First-principles data

* ordered Ba0.5Sr0.5F (R-3m, no. 166): PET-MAD-S 1.6 (machine-learned potential) compression modulus 36 GPa
* ordered Mg0.5Cd0.25Hg0.25Te (I-4, no. 82): DFT (PBEsol) compression modulus 39 GPa
* Ag8Pt (I4/mmm, no. 139): PET-OMAD-S (machine-learned potential) compression modulus 127 GPa
* FeIr6Ta (Pmma, no. 51): PET-OMat-S (machine-learned potential) (remark: not the ground state) compression modulus 287 GPa
* V6Cr3MoAl2 (I4mm): SevenNet-l3i5 (machine-learned potential) compression modulus 191 GPa
* LaMo2O8Y (I-4m2, no. 119): MACE-MPA-0 (machine-learned potential) compression modulus 108 GPa
* MgHfTiAg (Cmm2): r2SCAN meta-GGA compression modulus 87 GPa
* N4VW3 (Imm2, no. 44): DFT (PBEsol) compression modulus 392 GPa